First-principles data

| Compound | Space group | Case | Functional | Remark | Result |
|---|---|---|---|---|---|
| CuAlSSe | Cc, no. 9 | - | PBE | - | cell volume per atom 20 Å³ per atom |
| SrScIr4 | F-43m, no. 216 | neutral antisite Ir on the Sc sublattice (Ir_Sc), 24 atoms per supercell | PBE | - | density of states within about 0.4 eV of the Fermi energy 0.885 states/eV per atom |
| LuF3 | P-3m1, no. 164 | (0001) biaxial strain, ε∥ = +1.2% | PBE | - | a 3.919 Å; length of lattice vector c 4.245 Å |
| anatase IrO2(110) surface | I41/amd, no. 141 | film thickness 8.2 Å | PBEsol | - | density of states within about 0.2 eV of the Fermi energy 0.595 states/eV per atom |
| Ti3Pb(0001) surface | P63/mmc, no. 194 | film thickness 4.7 Å | r²SCAN | - | average nearest-neighbor distance 2.780 Å; geometric slab thickness excluding atomic radii 3.240 Å; minimum interatomic distance 2.692 Å |
| IrNi2Cu | Pmmm, no. 47 | - | PBEsol | - | cell volume per atom 12 Å³ per atom |
| Cu3ZnPd2 | P-3m1, no. 164 | - | PBE | doubtful: it includes the strain energy of another functional's geometry | E_f -0.2 eV/atom |
| ordered NiAs0.5Sb0.5(11-20) surface | P-6m2, no. 187 | film thickness 3.8 Å | MACE-MPA-0 (machine-learned potential) | - | γ_surf 0.7 J m⁻² |
| WSeS | C2/m, no. 12 | ultrathin sheet, 2 ML | PBE+D3(BJ) | - | cleavage energy Ecl 0.6 J m⁻² |
| ordered Cd0.5Zn0.5O(010) surface | Pmn21, no. 31 | film thickness 18.3 Å | PET-OMat-S (machine-learned potential) | - | γ_surf 1.9 J m⁻² |
| WMoO4 | Cmmm | (010) surface, 14.0 Å film | PET-OMAD-S (machine-learned potential) | - | γ_surf 1.5 J m⁻² |
| CdPbSSe | R3m | neutral S vacancy, 28-atom cell, from the pure elements | PBE | doubtful: it includes the strain energy of another functional's geometry | formation energy E_f 1.9 eV |
| AlGaMgO4 | R3m, no. 160 | neutral O vacancy defect (v_O) (next to 3 Ga), 28-atom simulation cell, with respect to the elemental phases | PBEsol | - | formation energy E_f 3.5 eV |
| Ti3CoPd2Ge3 | Amm2 | - | LDA | doubtful: it includes the strain energy of another functional's geometry | E_f -0.7 eV/atom |
| Y2ScAlO6 | P-6m2, no. 187 | - | PBEsol | - | hole conductivity effective mass (directional harmonic mean) 1.397 m_0; modulus of rigidity (Hill average) 76.83 GPa; isotropic Young's modulus in the Voigt–Reuss–Hill (VRH) scheme 200.5 GPa; single-crystal elastic constant C11 259.8 GPa; single-crystal elastic constant C12 131.9 GPa |
| TaSTe | F-43m | (001) surface, 16.0 Å film | r²SCAN | - | theoretical band-gap energy 0.0 eV |
| MgFeF4(100) surface | Cmmm, no. 65 | film thickness 13.3 Å | LDA | - | magnetic moment 0.7 μ_B/atom |
| YIn2AlO6 | R3, no. 146 | - | HSE06@PBE | - | theoretical band-gap energy 3.9 eV |
| ordered GeS0.5Se0.5 | Pm, no. 6 | ultrathin sheet, 2 ML | LDA | - | cleavage energy Ecl 0.5 J m⁻² |
| ordered HfTe1.5Se0.5 | P3m1, no. 156 | - | MACE-MPA-0 (machine-learned potential) | doubtful: it includes the strain energy of another functional's geometry | enthalpy of mixing ΔH_mix from the P-3m1 end members HfSe2 and HfTe2 7.335 meV/atom |
| Si2CGe | P3m1 | neutral Si vacancy (site 2 of 4), 32-atom cell | PBEsol | - | largest displacement of a host atom 0.512 Å |
| ordered BaHf0.5Zr0.5O3 | P4/mmm, no. 123 | N incorporated on the O sublattice (N_O) (next to 2 Hf), site fraction 1/18 | PBEsol | - | cell spin magnetic moment 1.002 Bohr magnetons |
| B2 ScRu | Pm-3m | (110) surface, 9.1 Å film | MACE-MPA-0 (machine-learned potential) | - | γ_surf 1.8 J m⁻² |
| Ga2AlP2As | P3m1, no. 156 | neutral As vacancy defect (v_As), 24-atom simulation cell, with respect to the elemental phases | PBE+D3 | doubtful: it includes the strain energy of another functional's geometry | formation energy E_f 2.9 eV |
| ordered In0.5Ga0.5Bi(11-20) surface | R-3m, no. 166 | film thickness 6.4 Å | r²SCAN | - | vacuum work function 4.1 eV |
| CsReN2F2 | C2/c | - | PET-MAD-S 1.6 (machine-learned potential) | - | cell volume per atom 19 Å³ per atom |
| ordered W0.5Mo0.5N | P3m1, no. 156 | neutral N vacancy defect (v_N) (next to 1 Mo and 3 W), 36-atom simulation cell, with respect to the elemental phases | PET-OMat-S (machine-learned potential) | - | formation energy E_f 1.5 eV |
| Zr2Co2In(100) surface | P4/mbm, no. 127 | film thickness 10.6 Å | PBEsol | - | density of states within about 0.2 eV of the Fermi energy 0.787 states/eV per atom |
| SbI4 | Imma, no. 74 | - | PBE+D3(BJ) | - | a 8.442 Å; b-axis lattice constant 8.522 Å; length of lattice vector c 10.71 Å |
| CdBr2 | - | ultrathin sheet | r²SCAN | - | a 4.012 Å; height difference Δz between the highest and lowest atoms 3.124 Å |
| Ba3Zn2As4(010) surface | C2/m, no. 12 | film thickness 4.5 Å | PBE+D3(BJ) | doubtful: it includes the strain energy of another functional's geometry | γ_surf 0.8 J m⁻² |
| In2AlAs3 | Cm, no. 8 | - | PBEsol | doubtful | b-axis lattice constant 12.59 Å |